Calculated properties

rocksalt PbS, point defect Ag_Pb | r2SCAN+rVV10 | dNN(Ag–S) at q = -1: 2.60 Å | off-centre displacement of the Ag atom at charge -1: 0.75 Å